DFT results

When a neutral Zn-on-Mg antisite (12-fold site) in SrMg8Zn4 (C2/m) (26-atom cell, from the pure elements) is calculated with optB88-vdW (remark: doubtful: it includes the strain energy of another functional's geometry), the defect formation energy is -0.17 eV.
When neutral antisite Pd on the W sublattice (Pd_W) in tetragonal WPd₆Zn (P4/mmm, no. 123) (relative to the pure elements, supercell of 32 atoms) is calculated with PET-OMat-S (machine-learned potential), the defect formation energy is 0.10 eV.
We ran r2SCAN meta-GGA on a neutral missing Rh atom (V_Rh) (next to 4 Hf, 1 Mg and 3 Zn) in rhombohedral MgHf₂Rh₄Zn (R3̄m, no. 166) (relative to the pure elements, supercell of 32 atoms) and found that its defect formation energy is 2.57 eV.
We ran N12 on a neutral Nb vacancy (next to 5 Nb and 3 Rh) in Nb4Rh (R-3m) (35-atom cell, Nb-rich) (remark: doubtful: it includes the strain energy of another functional's geometry) and found that its defect formation energy is 2.72 eV.
When neutral interstitial In (Inᵢ) in trigonal BaInTeO₆ (P312, no. 149) (relative to the pure elements, supercell of 27 atoms) is calculated with optPBE-vdW, the defect formation energy is -5.80 eV.
When a neutral Nb-on-Si antisite in Nb4C2SiSn (P-6m2) (32-atom cell, from the pure elements) is calculated with DFT (PBEsol), the defect formation energy is 2.80 eV.
When neutral antisite Ga on the Sb sublattice (Ga_Sb) in trigonal RbGaSbH (P3m1, no. 156) (relative to the pure elements, supercell of 36 atoms) is calculated with PET-OMat-S (machine-learned potential), the defect formation energy is 1.38 eV.
We ran r2SCAN meta-GGA on a neutral missing P atom (V_P) in rhombohedral BaSrPBr (R3m, no. 160) (relative to the pure elements, supercell of 28 atoms) and found that its defect formation energy is 3.83 eV.
When neutral antisite Ni on the Co sublattice (Ni_Co) (11-fold site) in trigonal Fe₂Co₂PtNi (P3m1, no. 156) (relative to the pure elements, supercell of 36 atoms) is calculated with SevenNet-l3i5 (machine-learned potential), the defect formation energy is -0.08 eV.
When a neutral missing Pt atom (V_Pt) (next to 2 S, 2 Se and 2 Te) in triclinic Pt₅S₄Se₃Te₃ (P1, no. 1) (relative to the pure elements, supercell of 30 atoms) is calculated with HSE06+D3(BJ) (remark: doubtful: it includes the strain energy of another functional's geometry), the defect formation energy is 2.72 eV.
We ran PET-MAD-S 1.6 (machine-learned potential) on neutral H in an interstitial position (Hᵢ) in ε-dititanium nitride (P4₂/mnm, no. 136) (supercell size: 24 atoms, chemical potential limit: Ti-rich) and found that its defect formation energy is -0.30 eV.
We ran PET-OMAD-S (machine-learned potential) on a neutral Pt vacancy (site 3 of 3) in La2ScPt4Ga3 (P-4m2) (30-atom cell, from the pure elements) and found that its defect formation energy is 2.43 eV.
We ran DFT (PBEsol) on neutral antisite Cu on the Cd sublattice (Cu_Cd) in cubic YbCu₄Cd (F4̄3m, no. 216) (relative to the pure elements, supercell of 24 atoms) and found that its defect formation energy is 0.61 eV.
When a neutral missing I atom (V_I) (next to 2 Ga and 1 Y) in monoclinic YGaI₄ (C2/m, no. 12) (relative to the pure elements, supercell of 36 atoms) is calculated with rVV10 (remark: doubtful), the defect formation energy is 3.13 eV.
We ran optB88-vdW on neutral Xe in an interstitial position (Xeᵢ) in trigonal Sc₃PtZn₃Si₂ (P31m, no. 157) (relative to the pure elements, supercell of 27 atoms) (remark: doubtful: it includes the strain energy of another functional's geometry) and found that its defect formation energy is 10.11 eV.
We ran SevenNet-l3i5+D3(BJ) (machine-learned potential) on a neutral missing S atom (V_S) (site 3 of 3) in trigonal W₃MoS₃Se₅ (P3m1, no. 156) (relative to the pure elements, supercell of 36 atoms) and found that its defect formation energy is 3.38 eV.
We ran DFT (PBEsol) on neutral O in an interstitial position (Oᵢ) in hexagonal Ta₃Bi₂S₆ (P6₃/mcm, no. 193) (relative to the pure elements, supercell of 44 atoms) (remark: doubtful) and found that its defect formation energy is -1.34 eV.
We ran r2SCAN meta-GGA on a neutral missing Ag atom (V_Ag) in tetragonal Y₃Au₂Ag (P4/mmm, no. 123) (relative to the pure elements, supercell of 24 atoms) and found that its defect formation energy is 1.35 eV.
When a neutral Si vacancy (next to 2 Ir and 6 Ru) in Ru7IrSi8 (Fmmm) (32-atom cell, from the pure elements) is calculated with r2SCAN meta-GGA, the defect formation energy is -0.51 eV.
We ran HSE06 hybrid DFT on a neutral missing S atom (V_S) (site 2 of 2) in monoclinic La₆SiP₂S₃ (C2/m, no. 12) (relative to the pure elements, supercell of 36 atoms) (remark: doubtful: it includes the strain energy of another functional's geometry) and found that its defect formation energy is 5.02 eV.
When a neutral Zn vacancy in Y2ZnAl (Amm2) (24-atom cell, from the pure elements) is calculated with HSE06 hybrid DFT (remark: doubtful: it includes the strain energy of another functional's geometry), the defect formation energy is 1.81 eV.
When a neutral P vacancy (site 4 of 7) in Al6BP7 (R3m) (56-atom cell, from the pure elements) is calculated with r2SCAN meta-GGA (remark: doubtful), the defect formation energy is 4.41 eV.
We ran DFT (PBEsol) on a neutral missing Ir atom (V_Ir) (next to 4 Cu and 8 Ir) in monoclinic Ir₃Cu (C2/m, no. 12) (supercell size: 36 atoms, chemical potential limit: Ir-rich) and found that its defect formation energy is 2.04 eV.
When a neutral missing N atom (V_N) (site 6 of 8) in monoclinic InAl₃N₄ (Pm, no. 6) (relative to the pure elements, supercell of 32 atoms) is calculated with SevenNet-0 (machine-learned potential), the defect formation energy is 4.38 eV.